First-principles data

We ran r2SCAN meta-GGA on Sc3In2N5 (P4/nmm) and found that its calculated Eg^dir is 0.36 eV.

We ran r2SCAN meta-GGA on the Ga2O3(130) surface (Immm) and found that its surface energy γ is 1.0 J/m^2.

We ran PBEsol+DMFT at 600 K with a fixed double counting on LiTi9Co2C9 (P4/mmm) (double counting: fixed, bands: pbesol, kelvin: 600) and found that its smaller of the magnetic-ion shares of the valence and conduction band edge states in DMFT, taken as 0 when no gap exists or a wide band sets it is 0.00 %.

When Ni2VO4 (I4_1/amd) is calculated with r2SCAN+U, the shear modulus G is 65 GPa and the tensile modulus is 175 GPa.

When the ZrTi3CrMn3Fe4(10-11) surface (R3m) is calculated with r2SCAN meta-GGA, the surface energy γ is 2.2 J/m^2.

When LaNb3Ga2B4 (P2/c) is calculated with PET-MAD, harmonic, on a structure that the potential relaxed and DFT didn't, the lowest Γ-point optical phonon frequency from a machine-learned potential (negative if imaginary) is -58 cm⁻¹, the maximum phonon frequency at Γ from a machine-learned interatomic potential (no NAC) is 751 cm⁻¹, the MLIP-predicted frequency of the softest cell-doubling mode (negative for an unstable mode) is -58 cm⁻¹, the largest imaginary phonon frequency from a machine-learning potential (given as negative, 0 if none) is -58 cm⁻¹ and the highest phonon wavenumber calculated with a machine-learning force field is 762 cm⁻¹.

We ran r2SCAN meta-GGA on the (30-31) surface of BaCO3 (P-62m) (remark: perhaps lowered by a distortion) and found that its surface energy γ is 0.1 J/m^2.

When VSi3C4 (P-43m) is calculated with r2SCAN meta-GGA, the atomic volume is 11 Å3/atom.